compound; theory; specific interfacial energy [J/m²]
film of CuGa2 on Ge(001); r2SCAN meta-GGA; 0.73
film of YNi on 6H-SiC(000-1); r2SCAN meta-GGA; 1.01